Formula; Symmetry; Theory; Remark; Formation energy per atom [eV/atom]
Cd3Hg2Se2Te3; Cm; AM05; doubtful: it includes the strain energy of another functional's geometry; -0.33
Al2GeS; I-42d, no. 122; GGA-PBEsol; -; -0.39